Computed values

| Crystal | Method | Remark | D(0 K) [eV] |
|---|---|---|---|
| gas-phase decomposition of the MnO(OH)2⁻ anion to OH⁻ and neutral MnO(OH) | ωB97M-V//ωB97X-D3(BJ) | not checked against measurements; spin-contaminated | 3.78 |
| Cl loss from GaCl2(NH3)⁺ to give GaCl(NH3)⁺ in the gas phase | ωB97M-V//ωB97X-D3(BJ) | not checked against measurements | 4.01 |